{"compound": "amorphous SiO2 with 4.1×10¹⁴ OH/cm²", "system": "reaction O-[C5H13O2Si]* + Ru(EtCp)2 → O-Ru(EtCp)* + [C5H13O2Si]EtCp (Ru(EtCp)2 = bis(ethylcyclopentadienyl)ruthenium) at a full inhibitor layer of trimethoxy(propyl)silane (bound by Si(nPr)(OMe)3 + H* → SiC5H13O2* + CH4O; 2.8 per nm²), 1.45 nm² cell, gas at 10 Pa", "method": "transition-state theory on ωB97M-V//r2SCAN+rVV10", "remark": "not checked against measurements; from a constrained structure, not a true saddle; one patch of a glass that a learned potential made; the final products' energy is unknown; the slab has a lower form; with estimated vibrations", "base-10 logarithm of the per-site net rate in s⁻¹ at 150 °C, assuming no competing reactions": -64.0, "base-10 logarithm of the per-site net rate in s⁻¹ at 250 °C, assuming no competing reactions": -52.4, "base-10 logarithm of the per-site net rate in s⁻¹ at 350 °C, assuming no competing reactions": -44.5}